At the HSE06, as a correction to r2SCAN+rVV10 level, the (100) surface of La2Bi4O9 (C2) (remark: the crystal distorts in a learned potential) shows a HSE06 ionisation potential (IP) for the lowest-energy facet of 4.61 eV and an EA (HSE06) of 2.15 eV.
According to HSE06, as a correction to r2SCAN+rVV10, the TlIn7P8S32(100) surface (P2) has a HSE06 ionisation potential (IP) for the lowest-energy facet of 7.22 eV and an EA (HSE06) of 4.31 eV.
According to HSE06, as a correction to r2SCAN+rVV10, the HgCdZn(SH)S2Cl(001) surface (P21/m) has a HSE06 ionisation potential (IP) for the lowest-energy facet of 7.58 eV and an EA (HSE06) of 5.11 eV.
According to HSE06, as a correction to r2SCAN, the Ra3Ba4O2(O2)5(001) surface (I4/mmm) has a HSE06 ionisation potential (IP) for the lowest-energy facet of 1.82 eV and an EA (HSE06) of -0.92 eV.
At the HSE06, as a correction to r2SCAN level, the (100) surface of RaSi2O5 (Pnma) shows a HSE06 ionisation potential (IP) for the lowest-energy facet of 5.89 eV and an EA (HSE06) of -0.39 eV.
At the HSE06, as a correction to r2SCAN+rVV10 level, the Cd2TiS4(101) surface (I-42m) shows a HSE06 ionisation potential (IP) for the lowest-energy facet of 7.18 eV and an EA (HSE06) of 4.67 eV.
According to HSE06, as a correction to r2SCAN+rVV10, the YScRh2Te2(112) surface (P-4m2) (remark: about 0.3 eV more on a face of like energy) has a HSE06 ionisation potential (IP) for the lowest-energy facet of 3.48 eV and an EA (HSE06) of 2.47 eV.
At the HSE06, with the vacuum from r2SCAN level, the Ba2ZnO2Cl2(100) surface (Cmce) shows a HSE06 ionisation potential (IP) for the lowest-energy facet of 6.25 eV and an EA (HSE06) of 1.75 eV.
At the HSE06, as a correction to r2SCAN+rVV10 level, the WSeS(001) surface (C2/m) shows a HSE06 ionisation potential (IP) for the lowest-energy facet of 5.39 eV and an EA (HSE06) of 3.88 eV.
At the HSE06, as a correction to r2SCAN level, the Ra2Ba2O(O2)3(001) surface (Pmma) shows a HSE06 ionisation potential (IP) for the lowest-energy facet of 3.67 eV and an EA (HSE06) of 0.34 eV.
At the HSE06, as a correction to r2SCAN+rVV10 level, the LaAcGaN3(010) surface (C2/c) (remark: about 1.3 eV more on a face of like energy) shows a HSE06 ionisation potential (IP) for the lowest-energy facet of 2.52 eV and an EA (HSE06) of -0.15 eV.
At the HSE06, as a correction to r2SCAN+rVV10 level, the (010) surface of La6Si2O3N6 (P-1) (remark: about 0.6 eV less on a face of like energy) shows a HSE06 ionisation potential (IP) for the lowest-energy facet of 2.88 eV and an EA (HSE06) of 1.98 eV.
According to HSE06, as a correction to r2SCAN, the CsLiO(001) surface (Pnma) has a HSE06 ionisation potential (IP) for the lowest-energy facet of 2.59 eV and an EA (HSE06) of -1.11 eV.
At the HSE06, as a correction to r2SCAN level, the (0001) surface of CsLaTh2O6 (P-3m1) shows a HSE06 ionisation potential (IP) for the lowest-energy facet of 2.34 eV and an EA (HSE06) of -1.79 eV.
According to HSE06, as a correction to r2SCAN+rVV10, the Sc4O4(OH)2S(0001) surface (R-3m) has a HSE06 ionisation potential (IP) for the lowest-energy facet of 2.83 eV and an EA (HSE06) of -0.52 eV.
According to HSE06, as a correction to r2SCAN+rVV10, the Hg2Zn5Al2Se6S4(001) surface (P-4m2) has a HSE06 ionisation potential (IP) for the lowest-energy facet of 7.34 eV and an EA (HSE06) of 5.85 eV.
At the HSE06, as a correction to r2SCAN+rVV10 level, the (001) surface of Ge3Se5F2 (I-4) shows a HSE06 ionisation potential (IP) for the lowest-energy facet of 7.70 eV and an EA (HSE06) of 5.33 eV.
According to HSE06, as a correction to r2SCAN+rVV10, the RbLi2Bi3Te3S3(001) surface (C2/m) has a HSE06 ionisation potential (IP) for the lowest-energy facet of 2.32 eV and an EA (HSE06) of 0.48 eV.
According to HSE06, as a correction to r2SCAN+rVV10, the (100) surface of TlBO3 (Pnma) (remark: about 0.4 eV less on a face of like energy) has a HSE06 ionisation potential (IP) for the lowest-energy facet of 8.06 eV and an EA (HSE06) of 5.76 eV.
At the HSE06, as a correction to r2SCAN level, the RbNa2Sc2InO6(0001) surface (P63/mmc) shows a HSE06 ionisation potential (IP) for the lowest-energy facet of 1.74 eV and an EA (HSE06) of -2.51 eV.
At the HSE06, as a correction to r2SCAN+rVV10 level, the (10-12) surface of Ac2MgSiN4 (P3121) shows a HSE06 ionisation potential (IP) for the lowest-energy facet of 3.83 eV and an EA (HSE06) of 0.77 eV.
According to HSE06, as a correction to r2SCAN, the CuSc5Hf2Ta8O32(21-2) surface (P2) has a HSE06 ionisation potential (IP) for the lowest-energy facet of 5.67 eV and an EA (HSE06) of 2.86 eV.
According to HSE06, as a correction to r2SCAN+rVV10, the (010) surface of LiCdGaS3 (Pnnm) has a HSE06 ionisation potential (IP) for the lowest-energy facet of 6.99 eV and an EA (HSE06) of 4.73 eV.
At the HSE06, as a correction to r2SCAN+rVV10 level, the (210) surface of MgB4 (Pnma) (remark: about 1.6 eV less on a face of like energy) shows a HSE06 ionisation potential (IP) for the lowest-energy facet of 3.85 eV and an EA (HSE06) of 3.18 eV.